{"formula": "LaBa2Ag5S6", "sg": "C2/m", "xc": "PBE", "E_f [eV per atom]": -1.08}
{"formula": "Cs2SrCaBi2", "sg": "P21/m", "xc": "r²SCAN+rVV10", "density ρ [g/cm³]": 5.22, "energy relative to competing phases [meV atom⁻¹]": 30, "cohesive energy of the solid [eV per atom]": 2.69}